Calculated properties

CsTa28Nb16Bi8 (Cmmm) by r2SCAN => atomic volume 21.1 A^3/atom
In3Ga27Sn2O48 (P1) by r²SCANh => atomic volume 11.0 A^3/atom
Pd3AuS4 (P2/m) by r2SCAN => net magnetization 0.00 μB per atom
Mg3Se2S (P6_3/mmc) by r2SCAN => atomic volume 19.6 A^3/atom